Calculated properties

We ran r2SCAN on InN (P63mc) with C on 1.39% of the In sites (4.5×10²⁰ cm⁻³) (periodic array of neutral dopants, at the undoped r2SCAN lattice, site symmetry m) (remark: not checked against measurements) and found that its mean nearest-neighbor distance of C is 1.817 Å, its shortest nearest-neighbor distance of C is 1.403 Å, its longest nearest-neighbor distance of C is 3.027 Å, its displacement of C from the lattice site is 0.71 Å, its mean nearest-neighbor distance of the replaced atom in the undoped host is 2.163 Å and its mean linear lattice strain if the cell were freed is -0.177 %.